Computed values

We ran DFT-HSE06 on a neutral Sn vacancy (site 2 of 3) in ScRu3Sn2 (P-3m1) (36-atom cell, from the pure elements) (remark: doubtful: it includes the strain energy of another functional's geometry) and found that its formation energy is 4.4 eV.
When a neutral hafnium antisite on the titanium site in magnesium hafnium titanium nitride (Mg2HfTiN4) (P2/m) (periodic cell with 32 atoms) is calculated with MGGAC, the theoretical widest gap near the Fermi level is 1.252 eV and the theoretical gap between filled and empty levels is 1.252 eV.
When intermetallic Sr5Ga2Bi (I4/mcm) is calculated with DFT-PBEsol, the elastic constant C33 is 30.28 GPa, the elastic constant C44 is 21.66 GPa and the Poisson's ratio (Hill average) is 0.273.
We ran DFT-PBEsol on intermetallic MnFePt2Ni12 (P4/mmm) and found that its lattice constant a is 5.032 Å and its lattice constant c is 7.092 Å.
When an isolated sheet of STeW (Pmma) (thickness 1 layer) is calculated with HSE06+D3, the mean distance to the nearest neighbour is 2.492 Å, the height between the outermost atoms is 3.699 Å, the lattice constant a is 3.322 Å and the lattice constant b is 5.703 Å.
We ran DFT-HSE06 on intermetallic Fe4Co3Pd(100) surface (I4/mmm) (5.8-Å-thick slab) and found that its net magnetic moment is 2.3 μB per atom.
When the (100) surface of HfGaAl (P4/nmm) (5.8 Å film) is calculated with DFT-PBEsol, the surface energy is 1.8 J/m².
When a neutral argon interstitial defect in beta-polonium (periodic cell with 32 atoms) is calculated with TM, the density of states within about 0.4 eV of the Fermi level is 0.646 states/eV per atom.
We ran DFT-r2SCAN on lanthanum yttrium arsenide (LaY5As6) (C2/m) and found that its density is 5.595 g/cm³, its mean distance to the nearest neighbour is 2.910 Å, its lattice constant a is 7.215 Å, its lattice constant b is 12.50 Å, its lattice constant c is 7.215 Å and its β of the conventional cell is 109.5 °.
We ran PET-OMat-S (machine-learned potential) on magnesium vanadium aluminum carbide (MgV4AlC2) (P-6m2) and found that its elastic constant C44 is 78.76 GPa, its Poisson's ratio (Hill average) is 0.225, its longitudinal speed of sound in a polycrystal is 7.342 km/s, its transverse speed of sound in a polycrystal is 4.373 km/s and its elastic Debye temperature is 618.2 K.
We ran DFT-r2SCAN on an isolated sheet of Ac2Br2Si and found that its lattice constant a is 4.617 Å and its height between the outermost atoms is 7.120 Å.
We ran rMS-RPBEl on a (110)-oriented surface of francium telluride (Fr2Te3) (Cmc21) (13.9-Å-thick slab) (remark: doubtful: it includes the strain energy of another functional's geometry) and found that its surface energy is 0.0 J/m².